Simulation summary

With PBEsol+SOC, we obtain for RhRu in P4/nmm an average DOS within approximately ±0.2 eV of the Fermi level of 1.072 states/eV per atom and an average band velocity magnitude at E_F of 5.330 10⁵ m/s.
With MS1, we obtain for SnCd4Se5 in I4/mmm (under uniaxial strain of +2% in the [110] direction) an average DOS within approximately ±0.2 eV of the Fermi level of 0.150 states/eV per atom.
With hybrid DFT (HSE06), we obtain for SnZrTiHf in P4mm (lattice parameters set to HfTiNbSn values) an average DOS within approximately ±0.2 eV of the Fermi level of 0.916 states/eV per atom and an average band velocity magnitude at E_F of 3.323 10⁵ m/s.
With hybrid DFT (HSE06), we obtain for Zr2CoSi2 in C2/m an average DOS within approximately ±0.2 eV of the Fermi level of 0.461 states/eV per atom.
Calculations on InY3O in Pm-3m with hybrid DFT (HSE06) yield an average DOS within approximately ±0.2 eV of the Fermi level of 0.491 states/eV per atom.
Calculations on CuCd2Ti6 in Fmmm (+2.25% strain along the [010] axis, no transverse cell relaxation) with DFT-LDA yield an average DOS within approximately ±0.2 eV of the Fermi level of 0.862 states/eV per atom.
Calculations on Cu4NbMg in F-43m with DFT (r2SCAN) yield an average DOS within approximately ±0.2 eV of the Fermi level of 0.735 states/eV per atom, an unscreened plasma energy averaged over polarisation directions of 3.373 eV and a ρ_0λ averaged over transport directions of 13.76 10⁻¹⁶ Ω m².
With vdW-DF3-opt1, we obtain for CuAg2Mg in I4/mmm (-1.2% (110) biaxial strain) an average DOS within approximately ±0.2 eV of the Fermi level of 0.292 states/eV per atom, an average band velocity magnitude at E_F of 12.15 10⁵ m/s, a total energy per atom referenced to zero strain of 2.352 meV/atom and a mean biaxial stress (tension positive) of -1.741 GPa.
With TPSS, we obtain for Mo2ZrHf in P4/mmm an average DOS within approximately ±0.2 eV of the Fermi level of 1.661 states/eV per atom and an average band velocity magnitude at E_F of 4.016 10⁵ m/s.
With rMS-RPBEl, we obtain for Hf2MoSi6 in C222 an average DOS within approximately ±0.2 eV of the Fermi level of 0.235 states/eV per atom.
With DFT (r2SCAN), we obtain for Ir3Mg in Imm2 (-1.5% (001) biaxial strain) an average DOS within approximately ±0.2 eV of the Fermi level of 0.433 states/eV per atom, an average band velocity magnitude at E_F of 6.002 10⁵ m/s, a total energy per atom referenced to zero strain of 10.56 meV/atom and a mean biaxial stress (tension positive) of -8.120 GPa.
Calculations on Fe4Al3 in I4/mmm (+4.5% uniaxial strain along [001], other dimensions held) with DFT-LDA yield an average DOS within approximately ±0.2 eV of the Fermi level of 0.728 states/eV per atom, a spin polarisation of the electronic states near the Fermi level of -17.71 % and a maximum atom-resolved spin moment of 2.116 μ_B.
Calculations on LuZrGe in P4/nmm with r2SCAN+D3(BJ)-ATM yield an average DOS within approximately ±0.2 eV of the Fermi level of 0.532 states/eV per atom.
Calculations on AgLaSi in I4_1md (+2.4% (001) biaxial strain) with DFT (PBEsol) yield an average DOS within approximately ±0.2 eV of the Fermi level of 0.817 states/eV per atom, a total energy per atom referenced to zero strain of 9.011 meV/atom and a mean biaxial stress (tension positive) of 2.549 GPa.
Calculations on SrAg3Ga in I4mm with optB88-vdW yield an average DOS within approximately ±0.2 eV of the Fermi level of 0.470 states/eV per atom.
Calculations on Y2Ga3Al3 in Pmmm with optB88-vdW yield an average DOS within approximately ±0.2 eV of the Fermi level of 0.404 states/eV per atom.